Computed values

At the GFN1-xTB (tight binding) level, gamma-silicon nitride shows a hole effective mass mh* harmonically averaged over directions of 0.897 m_0.
According to AM05, HfNbO8Ti2 (Pmmm, #47) (pressurized to 16 GPa) has a calculated bandgap of 0.00 eV.